crystal  symmetry  functional  result
Hg₆Mg₂SSeTe₆  Pm  SG4  calculated bandgap 0.0 eV
Co2PdNi2  R-3m  r²SCAN  net magnetic moment μ 1.1 μB per atom